Computed values

## hafnium(IV) selenite (Pa$\bar{3}$)
r2SCAN results
cell volume per atom: 17.6 Å³ per atom

## AlGaAs$_2$ (thickness 0.5 um, dopant conc. 2E+15 cm-3)
VASP (mBJ) results
reverse breakdown voltage: 22.9 V
electron ionization threshold energy: 3.13 eV
v$_{drift}$ of electrons at breakdown: 0.523 10⁷ cm/s

## Tc$_2$H (P$\bar{3}$m1), (01$\bar{1}$1) surface plane
r2SCAN+rVV10 results
surface energy γ: 2.95 J m⁻²

## Sc$_2$AsI$_2$ (R$\bar{3}$m)
optB86b-vdW results
heat of formation: -1.39 eV/atom